Simulation summary

With ωB97M-V//ωB97X-D3(BJ), we obtain for ScH₃⁻(g) → ScH₂(g) + H⁻(g) (remark: not checked against measurements) a dissociation energy at 0 K of 3.13 eV.